{"formula": "oxygen interstitial (O_i) in a-In-Ga-Zn-O with In:Ga:Zn = 1:3:2", "case": "peroxo site, q = 0 geometry: d(O–Ga) = 1.87 Å, d(O–Zn) = 2.03 Å, d(O′–Zn) = 2.13 Å, d(O′–In) = 2.20 Å", "xc": "HSE", "remark": "a learned potential made the glass; not checked against measurements, and a related check on crystals missed; a single hole may be bound too weakly; one site in one model; includes a lasting rearrangement of the glass", "transition level ε(0/-1) measured down from the CBM [eV]": 0.64, "transition level ε(0/-1) measured from the VBM [eV]": 2.17}
{"formula": "the reaction Al(N(CH3)2)2* + NiCl2* → Al(N(CH3)2)2Cl* + NiCl* on Al/Ni-terminated NiAl(110)", "xc": "rev-vdW-DF2", "remark": "this method missed its lab check; a lower minimum lies just before the saddle; the top lies below the separated reactants or products", "activation energy relative to the separately adsorbed reactants [eV]": -0.31}
{"formula": "the gas-phase dissociation MoCp2H2⁺ → MoCpH2 + Cp⁺", "xc": "ωB97M-V//ωB97X-D3(BJ)", "remark": "not checked against measurements", "reaction energy for dissociation at 0 K [eV]": 7.06}
{"formula": "HF₂⁻-mediated Si–O cleavage of SiF₃-OGe(OH)₃, a cluster model of oxidized SiGe, in aqueous solution", "case": "explicit solvation by 3 further H2O, 1 mol dm⁻³ etchant, by an associative mechanism", "xc": "r²SCAN-D4/SMD//B3LYP-D4", "remark": "this method missed its lab check; the change with temperature is unreliable", "log10 of the reaction rate per bond in 1/s from the Eyring equation at 80 °C with 1 M etchant": 8.9}
{"formula": "a-Ta₂O₅ (4.7 OH/nm²)", "case": "reaction [C4H9O3P]H* + Hf(NMe2)4 → [C4H9O3P]Hf(NMe2)3* + HNMe2 (Hf(NMe2)4 = tetrakis(dimethylamido)hafnium) at a full inhibitor layer of butylphosphonic acid (bound by BuPO3H2 + OH* → PC4H10O3* + H2O; 4.7 per nm²), in-plane cell area 1.27 nm²", "xc": "optB88-vdW//r²SCAN+rVV10", "remark": "not checked against measurements; an unconfirmed saddle; one patch of a glass that a learned potential made; the slab has a lower form", "transition-state energy relative to the separated reactants [eV]": 0.01, "ΔE‡ (from the adsorbed state) [eV]": 1.00}
{"formula": "tetragonal (P42/nmc) phase of Hf₀.₅Zr₀.₅O₂ doped with Fe on 18.8% of cation sites, with 4.69% of the O sites vacant for charge compensation", "case": "0 GPa, Hf₁₃Zr₁₃Fe₆O₆₁ quasirandom supercell, single configuration", "xc": "r²SCAN", "remark": "the same calculation in r2SCAN+rVV10 missed its lab check; the tetragonal cell is distorted, and is tetragonal only on average", "energy relative to the polar orthorhombic Pca2_1 phase [meV per formula unit]": -22.4}
{"formula": "aqueous cleavage of the Si-C bond of Si(CH2SiH3)(OH)2-CH2SiH3 (a cluster model of SiC or SiCO) by water (helped by H2PO4⁻)", "case": "3 extra explicit H2O, [etchant] = 1 M, dissociative mechanism", "xc": "ωB97M-V/C-PCM//B3LYP-D4", "remark": "this method missed its lab check", "relative Gibbs energy of the pre-reactive complex (25 °C, separated reactants as zero) [kJ/mol]": 5.3, "Gibbs energy of the first transition state relative to the separated reactants (Si-C breaks and 2 H transfers, 25 °C) [kJ/mol]": 159.1, "ΔG of INT relative to isolated reactants at 25 °C (bond broken, vacated site empty) [kJ/mol]": 110.6, "Gibbs free energy change from the separated reactants to the product complex at 25 °C [kJ/mol]": -81.0}
{"formula": "α-Al2O3", "sg": "R-3c", "case": "interstitial Al, charge 0, spin 1/2, about C3 symmetry, nucleus: Al with 3 O at 1.81 Å, part of the defect and with the most spin", "xc": "PBEsol on HSE06 geometries", "remark": "the state is in doubt", "²⁷Al quadrupolar coupling constant [MHz]": 6.67, "site spin magnetisation (Voronoi-cell integration) [electrons]": 0.299}